Simulation summary

NiPtF6 (space group R-3) by DFT-r2SCAN -> energy of formation -1.8 eV/atom
La2Cu15Al2 (space group R-3m, rhombohedral) by DFT-r2SCAN -> net moment 0.0 μB/atom
TiNi6Zn (space group P4/mmm, tetragonal) by DFT-r2SCAN -> net moment 0.2 μB/atom
Mg2IrSn (space group P63/mmc) by DFT-r2SCAN -> ratio of the second-greatest to the greatest of the three principal plasma energies 1, share of sunlight that a flat surface absorbs 49 %, transmittance of daylight through a film 10 nm thick 36 %, plasmonic quality −ε1/ε2 at 633 nm 0.04, reflectance at 633 nm 52 %, contrast of the reflectance between polarisations at 633 nm 16 points